Relaxed structures from a DFT study of a Si vacancy near the interface of HfO2/SiO2 on Si(110)

They can include metastable forms and reference structures, such as a clean host or a free molecule. Learned potentials proposed many of the starting structures, and made any amorphous part.

A periodic cell (H4Hf34O130Si121, charge -2), relaxed in r2SCAN:
289
Lattice="10.8885 0 0 0 11.549 0 -0.6497 0.8591 35.8661" pbc="T T T"
Si 2.37 5.833 0.181
Si 7.986 5.968 0.246
Si 6.666 7.939 0.247
Si 2.513 9.838 0.25
Si 6.718 3.929 0.319
Si 1.147 7.885 0.327
Si 7.867 9.999 0.325
Si 2.553 2.103 0.438
Si 1.19 0.198 0.538
Si 6.457 0.337 0.504
Si 8.062 2.014 0.475
Si 1.076 3.913 0.512
Si 3.879 5.932 2.087
Si 9.293 5.941 2.247
Si 5.262 7.874 2.176
Si 3.838 9.766 2.224
Si 5.308 4.036 2.25
Si 10.678 7.881 2.28
Si 9.281 9.817 2.26
Si 10.722 0.134 2.425
Si 5.137 0.17 2.383
Si 3.884 2.145 2.357
Si 9.392 2.062 2.366
Si 10.655 4.018 2.417
Si 2.534 5.952 4.122
Si 6.586 0.144 4.234
Si 7.93 2.079 4.194
Si 6.608 4.035 4.21
Si 7.962 5.955 4.19
Si 1.125 7.854 4.22
Si 6.572 7.853 4.155
Si 2.511 9.753 4.199
Si 7.948 9.769 4.211
Si 1.188 0.148 4.292
Si 2.49 2.121 4.259
Si 1.148 4.051 4.295
Si 5.218 0.153 6.144
Si 10.657 0.152 6.147
Si 9.294 2.087 6.104
Si 5.231 4.031 6.127
Si 3.859 5.945 6.102
Si 9.286 5.946 6.142
Si 5.239 7.848 6.097
Si 3.884 9.759 6.125
Si 3.884 2.1 6.153
Si 10.656 4.022 6.209
Si 10.675 7.847 6.172
Si 9.29 9.768 6.167
Si 7.902 2.091 7.998
Si 1.199 11.687 7.991
Si 2.528 2.08 8.077
Si 1.159 4.002 8.128
Si 6.551 4.026 8.077
Si 2.53 5.914 8.088
Si 7.913 5.956 8.058
Si 1.162 7.84 8.09
Si 6.523 7.868 8.066
Si 2.519 9.752 8.055
Si 7.909 9.781 8.104
Si 6.534 11.702 8.087
Si 9.372 2.06 9.801
Si -0.178 11.693 9.835
Si 9.371 5.959 9.902
Si 10.669 4.024 10.045
Si 5.146 7.858 10.001
Si 10.689 7.895 10.008
Si 9.31 9.805 10.001
Si 5.158 11.645 10.024
Si 3.824 2.067 10.056
Si 5.23 3.961 10.056
Si 3.81 5.917 10.108
Si 3.731 9.769 10.088
Si 8.168 1.814 11.747
Si 7.968 5.878 11.734
Si 6.749 7.878 11.714
Si 6.884 3.831 11.781
Si 6.675 11.564 11.819
Si 2.311 2.162 11.908
Si 0.928 11.817 11.883
Si 0.996 4.092 12.112
Si 2.368 6.058 12.069
Si 0.848 7.936 12.129
Si 2.272 9.839 12.056
Si 8.321 9.755 12.153
Si 9.667 0.352 12.919
Si 5.386 4.043 13.49
Si 5.159 0.367 13.583
Si 3.844 2.294 13.62
Si 5.401 7.973 13.584
Si 4.042 9.866 13.668
Si 9.006 5.853 13.805
Si 4.061 5.982 13.764
Si 9.94 8.005 14.02
Si 10.484 4.041 14.132
Si 9.866 1.774 14.689
H 7.892 5.72 14.798
H 5.842 0.524 14.887
O 6.362 8.339 14.883
O 0.379 7.902 15.124
O 3.326 2.757 15.168
O 5.673 3.929 15.174
O 8.942 8.724 15.222
O 3.567 5.463 15.303
O 3.887 9.6 15.315
O 0.44 1.463 15.473
O 0.419 4.472 15.562
O 8.565 1.577 15.72
Si 4.162 4.017 15.829
Si 7.472 9.071 15.78
O 0.287 10.426 15.776
O 7.313 10.702 15.871
Si 0.586 8.925 16.325
Si 0.992 11.771 16.305
O 2.591 11.528 16.416
Si 7.786 0.493 16.648
Si 3.242 10.049 16.687
O 2.07 8.963 17
Si 0.104 4.506 17.116
O 7.192 8.523 17.296
O 4.131 3.909 17.443
O 6.584 1.206 17.537
O 9.668 5.405 17.452
O 10.546 8.665 17.631
O -0.215 3.042 17.766
O 8.849 11.546 17.765
O 0.563 0.463 17.869
O 1.327 5.155 17.973
O 4.248 10.058 17.971
Si 0.518 1.899 18.604
O 7.195 5.922 18.592
Si 8.783 5.794 18.717
Si 6.566 1.76 19.073
O 1.998 2.32 19.117
Hf 6.944 7.989 19.113
Si 10.515 8.198 19.145
O 7.305 3.173 19.237
O 9.092 7.368 19.191
Hf 3.701 3.724 19.332
Si 1.384 5.683 19.522
Si 4.216 9.592 19.532
O 0.766 7.179 19.637
O 4.838 8.03 19.597
Hf 9.307 11.234 19.589
O 5.053 2.032 19.741
O 2.958 5.685 19.868
O 7.825 9.657 19.861
O 7.387 0.684 20.027
O -0.209 1.393 20.003
O 9.046 4.977 20.094
O 10.46 9.505 20.114
O 2.759 9.846 20.165
O 5.087 4.78 20.446
O 0.634 4.618 20.464
O 5.289 10.309 20.512
Hf 7.054 4.545 20.658
O 6.715 6.72 20.969
Hf 1.692 1.533 21.182
O 3.096 3.007 21.19
Hf 4.507 6.658 21.309
Hf 6.958 10.754 21.51
O 9.063 11.287 21.626
Hf 10.146 4.771 21.938
O 3.251 12.053 21.871
Hf 4.685 2.096 21.971
O 6.47 3.062 22.023
O 3.116 7.975 21.995
O 0.788 11.251 22.039
O 9.6 7.373 22.096
Hf 2.52 10.019 22.15
Hf 10.005 9.404 22.273
O 8.096 5.034 22.515
O 7.835 9.178 22.556
O 5.751 11.984 22.621
O 9.528 2.949 22.704
O 3.493 5.602 22.779
Hf 7.737 7.11 22.782
O 1.078 2.233 22.904
O 0.611 5.569 23.032
O 0.982 8.79 22.973
O 5.643 7.442 23.071
Hf 10.18 0.913 23.242
Hf 1.867 7.006 23.457
O 3.826 2.896 23.743
Hf 7.655 2.966 23.727
O 3.865 10.02 23.743
O 8.317 1.057 23.943
O 9.823 10.503 23.924
O 6.042 4.715 24.425
Hf 4.072 4.83 24.505
Hf 4.953 8.501 24.61
O 6.367 10.13 24.65
Hf 5.053 11.683 24.568
O 8.378 6.755 24.743
O 6.095 1.903 24.771
Hf 1.984 2.294 24.776
O 3.394 7.152 24.842
O 0.257 1.133 25.029
O 3.209 0.755 25.276
O 2.138 4.282 25.277
O 0.741 6.816 25.381
Hf 8.343 10.537 25.438
O 8.011 3.546 25.645
Hf 7.199 5.466 26.004
O 5.918 7.101 26.001
O 9.801 9.225 26.033
Hf 9.848 7.34 26.117
O 8.919 12.032 26.517
O 3.94 5.425 26.643
O 4.564 9.258 26.608
O 5.368 11.821 26.642
Hf 6.501 2.352 26.718
Hf 1.797 5.672 26.804
O 1.661 2.045 26.904
O 7.44 9.788 27.092
Hf -0.048 12.066 27.055
O 4.445 2.565 27.175
O 8.628 6.139 27.325
Hf 3.32 0.788 27.419
O 6.27 4.289 27.38
O 1.785 10.839 27.387
Hf 4.5 7.352 27.452
O 0.19 4.659 27.571
O 2.489 7.551 27.608
Hf 5.795 10.201 27.926
O -0.084 7.402 27.992
Hf 1.148 9.036 28.255
Hf 4.45 4.182 28.404
O 6.844 1.718 28.531
O -0.379 1.755 28.492
O 2.508 4.551 28.479
O -0.474 10.444 28.471
Hf 1.086 3.041 28.717
O 5.391 8.505 28.949
Hf 9.81 5.668 28.976
O 4.941 6.063 29.019
O 4.358 11.441 29.022
O 2.671 1.815 29.279
O 8.045 11.319 29.599
O 8.278 4.632 29.728
Si 9.496 10.627 29.803
Si 7.333 1.185 29.96
O 0.22 4.333 30.137
O 1.738 8.957 30.071
O 4.718 3.289 30.292
O 9.126 9.163 30.276
Hf 4.136 1.137 30.612
O 8.375 2.202 30.633
O 9.772 6.756 30.629
Hf 5.364 7.202 30.64
O 6.067 0.918 30.922
O -0.49 11.444 30.859
Si 8.187 3.752 31.074
O 7.233 7.478 31.057
Si 8.786 7.892 31.191
O 3.99 8.383 31.365
Si 2.394 8.465 31.488
O 0.409 2.288 31.623
Si 0.063 3.879 31.708
Si 5.196 4.029 31.707
O 4.817 5.573 31.702
O 6.797 3.901 31.876
O 1.797 7.013 31.884
Si -0.241 0.866 32.114
O 9.403 4.092 32.113
O 3.298 11.743 32.115
O 1.119 4.635 32.663
O 9.016 8.356 32.721
O 1.987 9.484 32.66
O 4.415 3.053 32.772
O 9.256 1.066 32.901
Si 2.275 11.002 33.136
O 0.855 11.761 33.084
Si 1.279 6.184 33.169
O -0.204 6.607 33.617
Si 9.565 7.67 34.062
Si 4.323 3.015 34.416
Si 8.925 1.116 34.48
O 2.254 6.412 34.457
O 2.733 10.919 34.694
O 8.382 6.88 34.827
O 8.088 2.455 34.862
O 2.776 3.026 34.88
O 5.082 4.373 34.898
H 5.12 8.772 34.915
O 8.15 11.292 34.877
O 5.003 1.646 34.962
O 10.241 8.812 34.981
O -0.539 1.241 35.191
H -0.51 4.609 35.228

A periodic cell (H4Hf34O130Si121), relaxed in r2SCAN:
289
Lattice="10.8885 0 0 0 11.549 0 -0.6497 0.8591 35.8661" pbc="T T T"
Si 2.431 5.791 0.159
Si 6.734 7.892 0.237
Si 2.583 9.8 0.248
Si 6.788 3.887 0.347
Si 8.05 5.923 0.27
Si 1.213 7.848 0.306
Si 7.924 9.96 0.285
Si 6.521 0.301 0.498
Si 8.126 1.973 0.519
Si 2.605 2.062 0.452
Si 1.135 3.874 0.512
Si 1.255 0.148 0.565
Si 3.957 5.874 2.073
Si 5.337 7.819 2.166
Si 3.923 9.718 2.22
Si 9.365 9.772 2.206
Si 5.384 3.978 2.276
Si 9.37 5.893 2.263
Si 10.756 7.832 2.257
Si 5.213 0.127 2.385
Si 9.468 2.013 2.416
Si 3.952 2.093 2.368
Si 10.729 3.969 2.427
Si 10.799 0.087 2.462
Si 2.624 5.885 4.105
Si 6.66 7.793 4.135
Si 8.032 9.715 4.141
Si 6.7 3.97 4.233
Si 8.05 5.893 4.206
Si 1.224 7.794 4.176
Si 2.6 9.703 4.195
Si 6.68 11.645 4.225
Si 8.031 2.024 4.267
Si 2.574 2.066 4.274
Si 1.236 3.992 4.295
Si 1.275 11.644 4.326
Si 3.963 5.859 6.083
Si 9.396 5.869 6.146
Si -0.11 7.785 6.106
Si 5.316 7.776 6.062
Si 3.988 9.713 6.112
Si 9.398 9.708 6.061
Si 5.316 11.659 6.134
Si 3.967 2.035 6.168
Si 9.402 2.034 6.205
Si 5.336 3.948 6.153
Si -0.113 3.958 6.227
Si 10.757 11.64 6.197
Si 7.964 9.71 7.919
Si 1.316 7.78 7.976
Si 6.643 7.761 7.986
Si 2.636 1.996 8.118
Si 1.276 3.924 8.149
Si 6.633 3.929 8.131
Si 2.646 5.836 8.066
Si 8.018 5.854 8.058
Si 2.661 9.714 8.061
Si 1.286 11.618 8.071
Si 6.663 11.671 8.056
Si 8.051 2.027 8.153
Si 9.371 9.693 9.744
Si -0.091 7.826 9.808
Si 9.489 5.878 9.892
Si 5.293 7.758 9.913
Si -0.112 11.556 9.932
Si 4.025 9.727 10.015
Si 5.393 11.649 10.043
Si 3.862 1.946 10.147
Si 9.501 1.98 10.052
Si 5.288 3.868 10.115
Si -0.094 3.951 10.077
Si 3.896 5.849 10.104
Si 6.788 7.732 11.691
Si 8.12 5.833 11.758
Si 1.082 7.959 11.821
Si 8.223 9.618 11.767
Si 6.966 3.805 11.857
Si 2.649 9.694 11.941
Si 6.889 11.624 11.907
Si 2.238 1.917 12.025
Si 0.991 11.319 11.988
Si 8.378 1.871 12.12
Si 2.42 5.954 12.063
Si 1.057 3.976 12.165
Si 10.321 9.406 12.94
Si 5.395 4.024 13.497
Si 5.292 0.364 13.596
Si 3.868 2.237 13.613
Si 5.501 7.901 13.598
Si 4.272 9.837 13.699
Si 4.081 5.959 13.762
Si 9.015 5.856 13.895
Si 10.537 4.086 14.188
Si 9.614 1.888 14.372
Si 9.826 7.93 14.702
O 0.131 1.04 14.773
H 7.843 5.58 14.78
O 6.583 8.219 14.794
H 5.896 0.556 14.927
O 3.33 2.714 15.14
O 5.646 3.903 15.173
O 3.54 5.434 15.262
O 4.263 9.683 15.369
O 8.478 1.449 15.479
O 0.341 7.63 15.537
O 0.421 4.432 15.63
Si 4.128 3.994 15.825
O 0.242 10.212 15.834
O 8.838 8.492 15.888
O 7.309 10.651 15.894
O 2.504 11.426 15.924
Si 0.886 11.691 15.908
Si 7.303 9.023 15.986
Si 0.749 8.832 16.527
Si 7.797 0.48 16.62
Si 3.325 10.146 16.574
O 2.317 8.901 16.819
Si -0.026 4.557 17.166
O 0.648 0.74 17.369
O 4.056 3.923 17.419
O 9.489 5.414 17.366
O 6.649 8.599 17.384
O 6.626 1.26 17.483
O 8.911 11.605 17.713
O 10.561 3.095 17.794
O 0.044 8.726 17.948
O 1.123 5.284 18.042
O 4.101 10.332 17.993
Si 0.525 1.901 18.444
O 7.081 6.006 18.583
Si 8.672 5.882 18.665
Si 6.532 1.815 19.035
O 1.959 2.354 19.049
O 9.01 7.475 19.042
O 7.271 3.228 19.217
Hf 6.771 8.029 19.219
Hf 3.661 3.735 19.332
Si 10.472 8.17 19.352
Si 4.102 9.719 19.524
Si 1.243 5.603 19.645
O 4.678 8.13 19.593
Hf 9.178 11.216 19.602
O 5.013 2.078 19.677
O -0.152 1.189 19.776
O 7.73 9.692 19.849
O 2.826 5.66 19.908
O 7.328 0.716 19.981
O 0.55 7.045 19.97
O 8.976 5.11 20.061
O 2.65 9.937 20.178
O 10.34 9.507 20.253
O 5.013 4.851 20.405
O 0.539 4.425 20.491
O 5.217 10.386 20.491
Hf 6.971 4.603 20.637
O 6.594 6.785 20.974
Hf 1.59 1.573 21.15
O 3.028 3.028 21.152
Hf 4.372 6.709 21.33
Hf 6.863 10.82 21.535
O 8.965 11.353 21.63
O 3.147 0.558 21.862
Hf 10.045 4.803 21.925
Hf 4.589 2.144 22.003
O 6.372 3.115 21.995
O 2.992 8.03 21.996
O 9.471 7.447 22.128
O 0.684 11.315 22.074
Hf 2.407 10.077 22.177
Hf 9.894 9.463 22.351
O 7.991 5.09 22.479
O 7.706 9.237 22.561
O 5.658 12.029 22.63
O 9.433 3.006 22.689
O 3.4 5.642 22.772
Hf 7.626 7.15 22.818
O 0.997 2.278 22.885
O 0.519 5.625 22.982
O 0.879 8.849 23.026
O 5.528 7.486 23.073
Hf 10.091 0.981 23.277
Hf 1.76 7.053 23.47
O 3.749 2.952 23.727
Hf 7.546 3.027 23.726
O 3.772 10.067 23.75
O 8.214 1.137 23.934
O 9.712 10.593 23.969
O 5.97 4.761 24.423
Hf 4 4.899 24.516
Hf 4.857 8.546 24.628
Hf 4.971 11.728 24.589
O 8.298 6.772 24.748
O 6.277 10.164 24.678
O 6 1.955 24.78
Hf 1.906 2.347 24.77
O 3.315 7.165 24.837
O 0.176 1.212 25.044
O 3.132 0.812 25.273
O 2.072 4.329 25.269
O 0.666 6.84 25.374
Hf 8.242 10.57 25.494
O 7.934 3.588 25.641
Hf 7.124 5.496 26.028
O 5.844 7.141 26.001
O 9.684 9.235 26.02
Hf 9.775 7.357 26.126
O 8.854 12.081 26.527
O 3.885 5.451 26.649
O 4.476 9.282 26.621
O 5.288 11.852 26.647
Hf 6.447 2.379 26.733
Hf 1.735 5.706 26.812
O 1.601 2.092 26.91
Hf -0.112 12.11 27.067
O 4.398 2.596 27.195
O 7.366 9.846 27.155
O 8.56 6.169 27.337
Hf 3.253 0.836 27.426
O 6.216 4.311 27.405
O 1.729 10.878 27.387
Hf 4.44 7.372 27.47
O 0.132 4.693 27.574
O 2.43 7.576 27.605
Hf 5.693 10.231 27.944
O -0.14 7.442 27.989
Hf 1.107 9.071 28.263
Hf 4.39 4.208 28.425
O 6.826 1.711 28.527
O -0.429 1.786 28.512
O 2.451 4.592 28.483
O 10.371 10.47 28.471
Hf 1.038 3.075 28.728
Hf 9.763 5.703 28.983
O 4.891 6.088 29.036
O 5.321 8.53 28.96
O 4.295 11.477 29.03
O 2.64 1.871 29.284
O 8.245 4.661 29.749
O 8.052 11.346 29.661
Si 9.501 10.661 29.836
Si 7.32 1.208 29.968
O 0.187 4.384 30.136
O 1.733 8.983 30.068
O 4.7 3.327 30.312
O 9.173 9.202 30.349
Hf 4.116 1.177 30.614
O 8.351 2.231 30.648
O 9.747 6.775 30.647
Hf 5.343 7.233 30.651
O 6.041 0.948 30.917
O -0.443 11.474 30.864
O 7.214 7.543 31.045
Si 8.176 3.779 31.094
Si 8.773 7.917 31.213
O 3.986 8.425 31.391
Si 2.388 8.498 31.486
O 0.43 2.326 31.587
Si 0.059 3.911 31.699
Si 5.196 4.061 31.723
O 4.813 5.605 31.73
O 6.794 3.934 31.908
O 1.811 7.035 31.88
Si -0.194 0.905 32.106
O 9.404 4.109 32.127
O 3.323 11.756 32.123
O 1.142 4.64 32.647
O 1.959 9.514 32.657
O 4.435 3.071 32.794
O 8.989 8.322 32.765
O 9.315 1.114 32.916
Si 2.295 11.021 33.134
O 0.9 11.828 33.101
Si 1.32 6.182 33.153
O -0.152 6.603 33.635
Si 9.602 7.646 34.075
Si 4.377 2.998 34.429
O 2.309 6.38 34.443
Si 8.976 1.092 34.487
O 2.773 10.909 34.691
O 8.161 11.271 34.82
O 8.175 2.439 34.92
O 2.834 2.994 34.91
O 5.138 4.345 34.943
O 8.462 6.825 34.877
H 5.177 8.706 34.915
O 5.067 1.628 34.97
O -0.603 8.796 34.989
H -0.464 4.561 35.241
O -0.516 1.131 35.257

A periodic cell (H4Hf34O130Si121, charge +2), relaxed in HSE06:
289
Lattice="10.8885 0 0 0 11.549 0 -0.6497 0.8591 35.8661" pbc="T T T"
Si 2.411 5.862 0.144
Si 8.018 6.001 0.248
Si 6.715 7.979 0.226
Si 2.553 9.858 0.243
Si 6.766 3.96 0.319
Si 1.185 7.911 0.313
Si 7.904 10.034 0.316
Si 2.587 2.135 0.443
Si 6.508 0.377 0.512
Si 8.111 2.047 0.469
Si 1.119 3.946 0.478
Si 1.244 0.22 0.554
Si 3.94 5.98 2.042
Si 5.316 7.921 2.148
Si 5.357 4.082 2.237
Si 9.341 5.994 2.235
Si 3.897 9.81 2.211
Si 9.344 9.863 2.242
Si 9.461 2.104 2.348
Si 3.945 2.187 2.343
Si 10.727 7.926 2.267
Si 5.186 0.212 2.386
Si 10.698 4.071 2.367
Si 10.779 0.175 2.452
Si 2.605 6.011 4.056
Si 6.637 7.917 4.114
Si 6.657 0.197 4.208
Si 7.991 2.132 4.157
Si 2.55 2.174 4.223
Si 1.224 4.112 4.202
Si 6.678 4.091 4.172
Si 8.019 6.017 4.164
Si 1.2 7.908 4.179
Si 2.576 9.806 4.179
Si 8.011 9.826 4.176
Si 1.269 0.199 4.305
Si 9.382 2.154 6.045
Si 3.942 6.017 6.019
Si 5.3 7.924 6.042
Si 5.292 0.209 6.112
Si 3.962 2.151 6.09
Si 5.294 4.09 6.066
Si 10.735 4.093 6.084
Si 9.38 6.023 6.08
Si 10.762 7.926 6.119
Si 3.949 9.835 6.095
Si 9.372 9.826 6.112
Si 10.72 0.214 6.155
Si 7.984 2.144 7.917
Si 1.275 4.095 7.936
Si 1.269 0.224 8.027
Si 6.649 0.209 8.025
Si 2.612 2.155 8.007
Si 6.65 4.086 7.976
Si 2.606 6.022 7.972
Si 7.994 6.019 7.969
Si 6.608 7.92 7.982
Si 1.258 7.952 8.028
Si 7.993 9.823 8.034
Si 2.63 9.866 8.062
Si 9.421 2.203 9.733
Si -0.118 4.109 9.773
Si 9.426 6.022 9.811
Si 3.977 2.151 9.92
Si 5.296 4.093 9.897
Si -0.109 7.922 9.934
Si 5.233 7.911 9.904
Si 10.657 11.761 9.884
Si 5.394 0.262 10.021
Si 3.883 5.959 9.964
Si 9.37 9.805 9.958
Si 3.955 9.901 10.045
Si 1.397 11.717 11.492
Si 2.465 2.194 11.749
Si 8.265 2.356 11.715
Si 6.803 4.145 11.678
Si 8.09 6.074 11.698
Si 6.679 7.923 11.735
Si 0.985 3.974 11.807
Si 6.841 0.434 11.936
Si 2.521 5.876 11.934
Si 1.236 7.814 11.868
Si 7.999 9.903 11.889
Si 2.55 9.786 12.057
Si 9.926 3.379 13.106
Si 3.873 2.39 13.543
Si 5.404 4.134 13.49
Si 5.247 0.534 13.633
Si 9.286 5.598 13.639
Si 5.37 7.996 13.643
Si 9.158 8.983 13.744
Si 4.045 5.99 13.771
Si -0.051 7.386 13.776
Si 4.219 9.986 13.759
H 8.377 5.726 14.811
O 0.436 1.093 14.887
O 6.37 8.322 14.897
H 5.832 0.813 14.953
O 3.286 2.82 15.037
Si 10.113 2.2 15.082
O 5.641 3.962 15.149
O 0.692 7.601 15.225
O 3.521 5.477 15.266
O 8.718 9 15.278
O 4.13 9.744 15.39
O 0.42 10.174 15.644
O 8.757 1.488 15.679
Si 4.117 4.025 15.826
O -0.196 3.463 15.943
Si 7.207 9.237 15.94
O 7.115 10.862 15.876
Si 0.999 11.647 16.037
O 2.585 11.481 16.296
Si 0.794 8.753 16.361
Si 7.851 0.535 16.7
Si 3.344 10.101 16.744
O 2.28 8.895 16.953
O 0.444 0.662 17.415
O 4.051 3.837 17.393
Si 10.489 4.119 17.397
O 9.215 5.109 17.41
O 6.949 8.658 17.383
O 6.727 1.354 17.546
O -0.17 8.504 17.603
O 8.852 11.378 17.726
O 0.86 4.978 17.91
O 4.23 10.181 18.083
O 10.247 2.846 18.351
Si 0.452 1.703 18.627
O 6.963 5.964 18.61
Si 8.541 5.762 18.708
O 8.974 7.348 18.962
Si 6.58 1.773 19.139
O 1.911 2.204 19.076
Si 10.45 8.055 19.125
Hf 6.769 7.962 19.227
Hf 3.662 3.643 19.348
O 7.295 3.186 19.352
Si 1.165 5.449 19.463
O 2.748 5.442 19.633
O 4.703 8.025 19.622
Si 4.151 9.612 19.637
Hf 9.156 11.043 19.627
O 5.053 2.001 19.729
O 0.598 6.966 19.659
O -0.078 0.869 19.919
O 7.338 0.609 20.021
O 7.735 9.565 19.958
O 8.893 5.08 20.124
O 10.371 9.359 20.079
O 2.697 9.887 20.235
O 0.473 4.425 20.481
O 4.965 4.81 20.487
O 5.264 10.231 20.625
Hf 6.932 4.544 20.753
O 6.648 6.752 21.013
O 3.033 2.894 21.14
Hf 1.642 1.393 21.208
Hf 4.474 6.68 21.464
Hf 6.911 10.735 21.648
O 9.016 11.219 21.639
Hf 10.048 4.738 21.963
O 3.045 7.952 22.032
O 3.196 11.999 21.97
Hf 4.599 2.077 22.056
O 6.372 3.055 22.078
O 9.532 7.347 22.139
O 0.728 11.152 22.133
Hf 9.976 9.368 22.336
Hf 2.46 9.966 22.258
O 7.999 5.019 22.546
O 7.785 9.153 22.637
O 9.455 2.93 22.741
O 5.686 11.974 22.674
O 3.428 5.569 22.799
O 1.017 2.146 22.894
Hf 7.702 7.09 22.863
O 0.542 5.511 23.026
O 0.925 8.723 23.04
O 5.58 7.396 23.122
Hf 10.123 0.875 23.313
Hf 1.784 6.932 23.512
O 3.762 2.892 23.752
Hf 7.58 2.926 23.782
O 3.798 9.972 23.83
O 8.236 1.015 23.923
O 9.763 10.472 23.967
O 5.99 4.681 24.491
Hf 4.028 4.842 24.569
Hf 4.983 11.654 24.63
Hf 4.905 8.469 24.7
O 6.303 10.094 24.686
O 6.043 1.863 24.833
Hf 1.922 2.287 24.796
O 8.337 6.7 24.789
O 3.362 7.067 24.86
O 0.202 1.144 25.064
O 3.15 0.766 25.298
O 2.112 4.272 25.307
O 0.707 6.77 25.4
Hf 8.283 10.484 25.509
O 7.959 3.505 25.683
Hf 7.16 5.419 26.071
O 5.879 7.068 26.05
O 9.706 9.158 26.061
Hf 9.816 7.285 26.162
O 8.904 11.997 26.521
O 4.514 9.207 26.65
O 3.917 5.393 26.697
O 5.272 11.777 26.676
Hf 6.462 2.313 26.78
O 1.62 2.039 26.929
Hf 1.77 5.655 26.858
Hf -0.082 12.061 27.095
O 4.43 2.537 27.243
O 7.375 9.812 27.17
O 8.601 6.107 27.368
O 1.754 10.823 27.404
Hf 3.266 0.785 27.454
O 6.254 4.241 27.454
Hf 4.471 7.313 27.52
O 0.161 4.65 27.613
O 2.463 7.523 27.639
O -0.097 7.382 28.018
Hf 5.715 10.188 27.979
Hf 1.137 9.027 28.292
O 6.853 1.578 28.543
O -0.403 1.745 28.53
Hf 4.418 4.166 28.456
O 2.477 4.542 28.518
O -0.471 10.445 28.509
Hf 1.058 3.033 28.745
Hf 9.792 5.657 29.024
O 5.334 8.489 28.994
O 4.926 6.041 29.08
O 4.303 11.424 29.056
O 2.659 1.824 29.303
O 8.094 11.281 29.745
O 8.271 4.62 29.778
Si 9.56 10.633 29.879
Si 7.341 1.138 30.005
O 1.791 8.97 30.087
O 0.209 4.33 30.172
O 4.723 3.283 30.341
O 9.286 9.156 30.367
Hf 4.133 1.135 30.625
O 8.354 2.19 30.664
O 9.752 6.725 30.692
Hf 5.377 7.211 30.683
O 6.055 0.893 30.942
O -0.393 11.461 30.901
Si 8.191 3.734 31.114
O 7.243 7.564 31.051
Si 8.805 7.899 31.225
O 4.018 8.389 31.441
Si 2.425 8.489 31.509
O 0.466 2.309 31.677
Si 0.071 3.887 31.739
Si 5.221 4.036 31.735
O 4.855 5.579 31.753
O 6.812 3.891 31.931
O 1.811 7.04 31.897
Si -0.171 0.884 32.149
O 9.412 4.062 32.155
O 3.32 11.764 32.155
O 1.117 4.663 32.694
O 1.997 9.505 32.681
O 4.438 3.078 32.815
O 8.997 8.339 32.773
O 9.321 1.086 32.933
Si 1.314 6.206 33.169
Si 2.306 11.014 33.154
O 0.895 11.793 33.167
O -0.136 6.655 33.697
Si 9.597 7.687 34.089
Si 4.355 3.046 34.434
Si 8.96 1.141 34.487
O 2.311 6.428 34.457
O 2.782 10.913 34.719
O 8.127 2.482 34.875
O 2.814 3.057 34.914
O 5.108 4.399 34.944
O 8.446 6.872 34.883
H 5.155 8.825 34.91
O 8.171 11.325 34.882
O 5.029 1.685 35.012
O 10.243 8.843 35.025
H -0.462 4.617 35.201
O -0.549 1.256 35.287
